Computed values

reaction MoH2(EtCp)2(g) + 4 H2(g) → Mo(s) + 7 C2H4(g) by ωB97M(2) with measured sublimation enthalpies (remark: the same calculation in ωB97M-V missed its lab check) -> ΔrH(298 K) 2.65 eV
reaction RuCl2(CO)3(g) + 1/2 N2H4(g) → Ru(s) + 3 CO(g) + 1/2 N2(g) + 2 HCl(g) by CCSD(T) with measured sublimation enthalpies -> ΔrH(298 K) 0.43 eV
reaction IrCl(CO)3(g) + Al(CH3)2Cl(g) + 1/2 H2(g) → Ir(s) + Al(CH3)Cl2(g) + 3 CO(g) + CH4(g) by ωB97M-V with measured sublimation enthalpies (remark: this method missed its lab check) -> ΔrH(298 K) -0.56 eV
the reaction 1/2 [RhCl3]2(g) + SiH3CH3(g) → Rh(s) + SiCl3CH3(g) + 3/2 H2(g) by CCSD(T) with measured sublimation enthalpies -> ΔrH(298 K) -5.12 eV
reaction MoBr4(g) + 4 SiH3CH3(g) → MoSi2(s) + 2 SiBr2(g) + 6 H2(g) + 4 CH3(g) by ωB97M(2) with measured sublimation enthalpies and rev-vdW-DF2's formation energy of the solid (remark: the same calculation in ωB97M-V missed its lab check) -> ΔrH(298 K) 6.84 eV